ferrous oxide (#131), (1 0 1) surface plane, thickness t = 9.7 Å by DFT (PBEsol) (remark: not the ground state) → surface energy γ 0.70 J/m2